| formula | symmetry | functional | result |
|---|---|---|---|
| ZnNiFeO(PO$_4$)$_2$ | Pnma | r²SCAN+U shifted to the HSE06 gap | refractive index at 589 nm (along a) 1.72; refractive index at 589 nm (along b) 1.35; refractive index at 589 nm (along c) 1.48 |
| SrHoInCl$_6$ | P-31c | r²SCAN+rVV10 shifted to the HSE06 gap | refractive index at 589 nm (across c) 1.83; refractive index at 589 nm (along c) 1.81 |
| NdMoReO8 | P21/c | r²SCAN shifted to the HSE06 gap | refractive index at 589 nm (at 8° from a) 1.95; refractive index at 589 nm (along b) 1.96; refractive index at 589 nm (nearly perpendicular to the ab plane) 1.97 |
| Ac$_2$ClF$_5$ | Immm | r²SCAN shifted to the HSE06 gap | refractive index at 589 nm (along a) 1.64; refractive index at 589 nm (along b) 1.60; refractive index at 589 nm (along c) 1.64 |
| MgZrPt2Sb2 | I-42d | r²SCAN shifted to the HSE06 gap+SOC | refractive index at 589 nm (across c) 4.73; refractive index at 589 nm (along c) 4.74 |
| SrMnCl$_5$ | C2/c | r²SCAN+U+rVV10 shifted to the HSE06 gap | refractive index at 589 nm (at 55° from c) 1.81; refractive index at 589 nm (along b) 2.01; refractive index at 589 nm (at 35° from a) 2.15 |
| Cs3Zn2CoF9 | R-3m | r²SCAN+U shifted to the HSE06 gap | refractive index at 589 nm (across c) 1.56; refractive index at 589 nm (along c) 1.57 |
| FrPt$_2$S$_3$ | R-3m | r²SCAN+rVV10 shifted to the HSE06 gap | refractive index at 589 nm (across c) 3.34; refractive index at 589 nm (along c) 2.56 |
| Rb$_3$Pm$_2$ScTe$_6$ | C2/m | r²SCAN+rVV10 shifted to the HSE06 gap | refractive index at 589 nm (perpendicular to the ab plane) 2.65; refractive index at 589 nm (along b) 3.04; refractive index at 589 nm (along a) 3.05 |
| C$_{18}$H$_{14}$OS$_2$ | P-1 | r²SCAN+rVV10 shifted to the HSE06 gap | refractive index at 589 nm (at 39° from c) 1.72; refractive index at 589 nm (at 50° from b) 2.06; refractive index at 589 nm (at 22° from a) 2.29 |
| Na$_3$Cd$_2$TcO$_6$ | C2/m | r²SCAN shifted to the HSE06 gap | refractive index at 589 nm (at 31° from b) 0.07; refractive index at 589 nm (nearly perpendicular to the ab plane) 1.67; refractive index at 589 nm (at 32° from a) 2.16 |
| Co$_5$FeO$_{12}$ | C2/m | r²SCAN+U+rVV10 shifted to the HSE06 gap | refractive index at 589 nm (perpendicular to the ab plane) 2.70; refractive index at 589 nm (along b) 3.84; refractive index at 589 nm (along a) 3.84 |